KSnSb (P63mc), temperature: 600, carriers: electrons, doping: 19 by DFT-r2SCAN → AMSET electron mobility along the second-best axis at 600 K 123 cm²/(V s), POP share of the total electron scattering rate at 600 K (pure crystal) 83 %, inverse electron lifetime due to polar phonons in the impurity-free crystal at 600 K 52.3 per ps, electron mobility at n = 10¹⁹ cm⁻³ and 600 K (AMSET) 79 cm²/(V s), electrical conductivity at an electron concentration of 10¹⁹ cm⁻³ and 600 K (AMSET) 127 S/cm, AMSET power factor at 600 K and optimal electron doping along the most favourable axis 53.9 μW/(cm K²)